Calculated properties

| Crystal | Space group | System | Functional | Heat of formation [eV per atom] | experiment |
|---|---|---|---|---|---|
| Li5GeAs3 | C2/c | - | r2SCAN meta-GGA | -0.6 | - |
| CuGeAsS | R3m | - | r2SCAN meta-GGA | -0.3 | - |
| MnNi2 | P4/mmm | - | r2SCAN meta-GGA | -0.2 | - |
| Mg3SbN | Pm-3m | - | r²SCANh | -0.8 | - |
| Na2MgGeO4 | I-4 | - | HSE06 hybrid DFT | -2.1 | - |
| Bi24PtSb7S48 | P1 | - | r²SCAN+rVV10 | -0.4 | - |
| Na4MnO4 | P-1 | - | r²SCAN+U | -1.7 | - |
| Co6AlGe | P4/mmm | - | r2SCAN meta-GGA | -0.1 | - |
| Cu2GeTe2Se | Cc | - | r2SCAN meta-GGA | -0.2 | - |
| Nd3Pt4Zn4 | Immm | - | r2SCAN meta-GGA | -0.9 | - |
| Nb2Mn3Ir | P63/mmc | - | r2SCAN meta-GGA | -0.3 | - |
| rock-salt germanium telluride | - | - | HSEsol | 0.0 | GeTe (R3m): formation enthalpy -33.5 kJ/mol |
| Ta8Rh | R-3 | - | r2SCAN meta-GGA | -0.1 | - |
| normal spinel magnesium gallate | - | - | r2SCAN meta-GGA | -2.4 | - |
| Ga7Ta8ReF48 | P1 | - | r2SCAN meta-GGA | -3.0 | - |
| HoSc(BO3)2 | R-3 | - | HSE06 hybrid DFT | -3.2 | - |
| CaHf4N5 | I4/m | - | r2SCAN meta-GGA | -1.8 | - |
| Y12Zr12ON18 | C2/m | spin-restricted | r2SCAN meta-GGA | -1.8 | - |
| SnSbTe3 | P21/m | - | r²SCAN+rVV10 | -0.2 | - |
| lanthanum oxytelluride | I4/mmm | spin-restricted | r2SCAN meta-GGA | -3.3 | - |
| AgIn3Sb2Te2 | P-4m2 | - | HSE06+D3 | -0.2 | - |
| Hf3CS3 | I4132 | - | r2SCAN meta-GGA | -1.6 | - |
| In2SnSe4 | Fddd | - | r²SCAN+rVV10 | -0.6 | - |
| Ti10Si3As3 | P-62m | - | r2SCAN meta-GGA | -0.9 | - |